Calculated properties

Formula	Space group	Case	Theory	Result
RbK4CuSb2	R-3m	-	r2SCAN+D4	V/N 36.0 Å³ per atom
tetragonal CoPtCuAl5 intermetallic	P4mm	-	HSE06	calculated bandgap energy 0.00 eV
Sr2Ga3Al	P-6m2	Si substituting for Ga (site 2 of 3), 1 in 12	r²SCAN	N(E) within ~0.4 eV of EF 0.381 states/eV per atom
hexagonal scandium monotelluride	P63/mmc	-	TM	N(E) within ~0.4 eV of EF 0.658 states/eV per atom
monoclinic silver gold gallium fluoride Ag2AuGaF6(010) surface	C2/m	film thickness 17.1 Å	r²SCAN	conduction band minimum below the vacuum level 4.92 eV
hexagonal Mn2AsSb(11-20) surface	P-6m2	film thickness 7.5 Å	LDA	magnetization M 1.61 Bohr magnetons per atom
tetragonal Ti5Au2Al intermetallic	I4/mmm	(100)-oriented surface, film thickness 10.0 Å	HSEsol	E_vac − EF 4.09 eV
tetragonal titanium indium antimonide Ti5In2Sb	I4/mmm	neutral point defect Sb_In, 32-atom supercell	r²SCAN	average nearest-neighbor outward relaxation at the defect site 0.019 angstrom; largest displacement magnitude among host-lattice atoms 0.066 angstrom